DFT results

crystal; symmetry; theory; result
KAuO; I4/mmm; r2SCAN+rVV10; "theoretical density 6.63 g cm⁻³; formation energy with respect to competing phases -30 meV atom⁻¹; cohesive energy Ec 3.47 eV per atom"
Li2CuAs; F-43m; r2SCAN+rVV10; V/N 12.9 A^3/atom